Formula; Symmetry; Theory; E_form [eV per atom]
Bi1 Cl1 Mo1 O4; C2/m; r2SCAN+D4; -1.76
L10 FeNi; P4/mmm; DFT-r2SCAN; -0.10
Al1 B4 Fe4; Immm; DFT-r2SCAN; -0.29
Nb1 S1; I4_1md; r2SCAN+rVV10; -1.13
C1 Ga2 Re1 W3; Fd-3m; DFT-PBEsol; 0.07
NaTi3Ru2IrAlBi; I-4m2; DFT-PBEsol; -0.62
Ge11 O24 Pd1; C2; r2SCANh; -1.67
C1 Nb1 Ta1; P3m1; DFT-r2SCAN; -0.64